First-principles data

La₃CuAl₂O₉ in No. 164
functional: r²SCAN
maximum sphere-projected spin moment: 1.05 μB

AlTi₄Se₄S₄ in No. 216
functional: r²SCAN
pressure coefficient of the band gap dE_g/dP: -7.4 meV/GPa
computed V(dE_g/dV): 0.44 eV
computed slope of the minimum direct gap vs. ln(V/V_0): 0.00 eV
logarithmic volume derivative of the magnetic moment: 0.46
inverse volume compressibility: 59.7 GPa